rock-salt NbC(001) in Fm-3m, #225 (slab thickness = 11.2 Å) was studied in r2SCAN meta-GGA, where its average DOS within approximately ±0.2 eV of the Fermi level equals 0.348 states/eV per atom.

Within DFT (PBE), a (110) thin film of RuNi (thickness ≈ 9 Å, indexed as {100} in the underlying cubic cell, Al substituted for the outermost Ru) is found to have an average DOS within approximately ±0.2 eV of the Fermi level of 1.030 states/eV per atom.

Within LDA (VWN), 3R-NbS2 is found to have an average DOS within approximately ±0.2 eV of the Fermi level of 0.940 states/eV per atom and a ⟨v_F⟩ of 2.295 10⁵ m/s.

tetragonal VTaC2(110) in P4/mmm, #123 (slab thickness = 4.4 Å) was studied in DFT (PBEsol), where its average DOS within approximately ±0.2 eV of the Fermi level equals 0.496 states/eV per atom.

Within r2SCAN meta-GGA, rhombohedral Ti2CN in R-3m, #166 is found to have an average DOS within approximately ±0.2 eV of the Fermi level of 0.309 states/eV per atom and a ⟨v_F⟩ of 6.409 10⁵ m/s.

Within DFT (PBE), the (100) surface of MoWSi4 in P4/nmm (4.8 Å film) is found to have an average DOS within approximately ±0.2 eV of the Fermi level of 0.871 states/eV per atom.

Within PW91, AuCu3-type ScIn3(111) (slab thickness = 7.7 Å) is found to have an average DOS within approximately ±0.2 eV of the Fermi level of 0.666 states/eV per atom.

monoclinic IrCoGeSi(001) in P21, #4 (slab thickness = 4.7 Å) was studied in r2SCAN meta-GGA, where its average DOS within approximately ±0.2 eV of the Fermi level equals 0.338 states/eV per atom.